First-principles data

Formula, Symmetry, System, Method, net magnetic moment μ [Bohr magnetons per atom]
Ir2Co3PtAl2, "Pmmm, no. 47", -, HSE06, 0.88
IrNi6Au, "P4/mmm, no. 123", on the lattice of IrNi6Cu, r²SCAN, 0.65